Task: estimate the r2SCAN+rVV10 result for one H2 molecule in Si32C16O48H32 model of organosilicate glass (SiCOH) in which one bridge in four is CH2 (static geometry at the minimum-energy site of one simulation cell, centre 2.77 Å from the closest atom of the guest-free glass, closest contact H···H = 2.72 Å) (remark: the glass is a bond-switching model).
Answer: highest harmonic frequency of the guest (host atoms fixed) 4350 cm^-1, 2nd highest harmonic frequency from the guest-only partial Hessian 230 cm^-1, rigid-host harmonic frequency ω of guest mode 3 (in descending order of frequency) 180 cm^-1 and 4th highest harmonic frequency from the guest-only partial Hessian 140 cm^-1

Task: estimate the r2SCAN+rVV10 result for one CO2 molecule in SiO2 with an amorphous structure (guest stationary in the most stable position of one cell, its centre 3.09 Å from the nearest atom of the empty glass, nearest guest–host pair C–O at 3.06 Å) (remark: a learned potential made the glass).
Answer: highest harmonic frequency of the guest (host atoms fixed) 2400 cm^-1, 2nd highest harmonic frequency from the guest-only partial Hessian 1350 cm^-1, rigid-host harmonic frequency ω of guest mode 3 (in descending order of frequency) 640 cm^-1, 4th highest harmonic frequency from the guest-only partial Hessian 640 cm^-1, 5th highest harmonic frequency from the guest-only partial Hessian 90 cm^-1 and 6th highest harmonic frequency from the guest-only partial Hessian 70 cm^-1

Q: What does r2SCAN+rVV10 give for one CH4 molecule in Si27C18O45H54 model of organosilicate glass (SiCOH) with a methyl-to-silicon ratio of 2:3 (transition-state geometry, bottleneck of one simulation cell, centered 1.77 Å from the nearest atom of the unperturbed host, shortest guest–host contact 2.15 Å (H···H)) (remark: the glass is a bond-switching model; the gas only turns or shifts at the saddle; one of the path's saddles is unconfirmed, so the barrier may be too low; a lower path may be missing; the top is approximate, as no saddle converged)?
A: The highest harmonic frequency of the guest (host atoms fixed) is 3160 cm^-1, the 2nd highest harmonic frequency from the guest-only partial Hessian is 3140 cm^-1, the rigid-host harmonic frequency ω of guest mode 3 (in descending order of frequency) is 3130 cm^-1, the 4th highest harmonic frequency from the guest-only partial Hessian is 3020 cm^-1, the 5th highest harmonic frequency from the guest-only partial Hessian is 1550 cm^-1 and the 6th highest harmonic frequency from the guest-only partial Hessian is 1550 cm^-1.

Q: What does r2SCAN+rVV10 give for one CH4 molecule in a-C:H with 36 at.% H (modeled as C96H54) (transition-state geometry, bottleneck of one simulation cell, centered 1.8 Å from the nearest atom of the unperturbed host, shortest guest–host contact 1.66 Å (H···H)) (remark: the glass is a bond-switching model; a lower path may be missing)?
A: The highest harmonic frequency of the guest (host atoms fixed) is 3270 cm^-1, the 2nd highest harmonic frequency from the guest-only partial Hessian is 3250 cm^-1, the rigid-host harmonic frequency ω of guest mode 3 (in descending order of frequency) is 3200 cm^-1, the 4th highest harmonic frequency from the guest-only partial Hessian is 3080 cm^-1, the 5th highest harmonic frequency from the guest-only partial Hessian is 1590 cm^-1 and the 6th highest harmonic frequency from the guest-only partial Hessian is 1570 cm^-1.